DFT results

With r2SCAN, we obtain for Sr3Pd3Sb (space group Cmcm, No. 63) a L* value of 73, an a* of 0.00, a CIELAB b* (+ yellow, − blue) of 2 and a C* of 2.